Computed values

Q: What does HSE give for a free-standing 2D crystal of VSe$_2$ (biaxial in-plane strain ε = +1%)?
A: The calculated band gap is 0.86 eV.

Task: estimate the PET-OMat-S (machine-learned potential) result for tetragonal MnCoPd$_3$Ni$_3$ in P$\bar{4}$m2, no. 115 ((100) in-plane biaxial strain of +3%, no out-of-plane cell relaxation).
Answer: energy relative to the unstrained cell 22.62 meV/atom and mean in-plane stress, positive in tension 8.704 GPa